NaLi₂AsI₆ [#146] | HSE06 hybrid DFT | calculated smallest direct band-gap energy Eg,dir: 3.11 eV | calculated band-gap energy (incl. SOC): 2.78 eV | calculated lowest direct energy gap with spin–orbit effects: 2.78 eV
CoAuSn₄ intermetallic [#123] | r2SCAN meta-GGA | unscreened free-carrier plasma energy ħω_p: 5.07 eV | energy of the lowest plasmon mode: 14.24 eV | plasmonic quality factor −ε1/ε2 at 633 nm: 0.02 | solar absorptance at zero transmittance: 36 % | daylight transmission at 10 nm thickness: 14 % | width of the hyperbolic region: 0.00 eV
Sc₁₀Ge₃Bi₃ [#189] | r2SCAN meta-GGA | volume per atom: 22.2 A^3/atom
Ba₃(SeO₃)₂I₂ [#15] | r2SCAN meta-GGA | formation enthalpy: -2.07 eV per atom
SiTe [Cmc21] | r2SCAN+rVV10 | 3p-projected electron count per Si site in the occupied bands: 2.6 | 5s-projected electron count per Te site in the occupied bands: 1.8 | VBM-referenced center of mass of the occupied Te 5s partial DOS: -11.22 eV | 5p-projected electron count per Te site in the occupied bands: 4.2 | VBM-referenced center of mass of the occupied Te 5p partial DOS: -2.79 eV
Ge(SO₄)₂ [#146] | r2SCAN meta-GGA | shear modulus μ: 36.5 GPa | E: 92.7 GPa | Poisson's coefficient ν: 0.27 | D_calc: 3.30 g/cm3 | hydrostatic bulk modulus: 66.1 GPa | universal anisotropy factor AU: 0.24 [observed: Ge(SO4)2 (phase not stated): density 3.92 g/cm³]
LaSiAs₃ [#33] | r2SCAN meta-GGA | formation enthalpy: -0.80 eV per atom
RbRhNpS₃ (rubidium rhodium neptunium sulfide) [#11], neptunium-237 Mössbauer spectra | r2SCAN+rVV10 | δIS (Np, rel. to NpAl₂): 6 mm/s
Mg₂AgIn₂ intermetallic [#38] | r2SCAN meta-GGA | formation enthalpy: -0.10 eV per atom
Pd₄Cu₃Si (palladium copper silicide) [#139] | r2SCAN meta-GGA | electric field gradient Vzz at Pd: 3.84 ×10²¹ V/m² | quadrupole asymmetry parameter for palladium: 0.59 | unsigned quadrupole coupling constant (QCC) of Pd: 61.2 MHz | highest Pd NQR frequency: 17.3 MHz | electric field gradient Vzz at Si: 0.66 ×10²¹ V/m² | quadrupole asymmetry parameter for silicon: 0.00
SrCu₂Ge (strontium copper germanide) [#194] | r2SCAN meta-GGA | 3d-projected electron count per Cu site in the occupied bands: 9.8 | occupied Cu 3d band center relative to the Fermi level: -3.48 eV | 4s-projected electron count per Ge site in the occupied bands: 1.6 | occupied Ge 4s band center relative to the Fermi level: -9.24 eV | 4p-projected electron count per Ge site in the occupied bands: 3.9 | occupied Ge 4p band center relative to the Fermi level: -3.18 eV
Li₂Tl₃MoF₉ (lithium thallium molybdenum fluoride) [#164] | r2SCAN+U | saturation magnetisation μ_0M_s: 0.10 T
YNbSn intermetallic [#129] | r2SCAN meta-GGA | net spin moment: 0.21 μB per atom
6H-perovskite Ba₃CeRu₂O₉ | r2SCAN meta-GGA | mn* parallel to the (001) plane: 5.2 m_e
OsBr₂Cl₈ [#12] | r2SCAN+rVV10 | calculated band-gap energy (incl. SOC): 0.00 eV
LaYPtAg intermetallic [#216] | r2SCAN meta-GGA (remark: metallic, and in good metals electrons carry most of the heat) | B/G: 5.17 | P-wave velocity VP: 3.36 km s⁻¹ | transverse wave speed cT: 1.32 km s⁻¹ | average sound speed v_avg: 1.49 km s⁻¹ | Debye temperature (ΘD): 154 K | κL,min: 0.40 W/m·K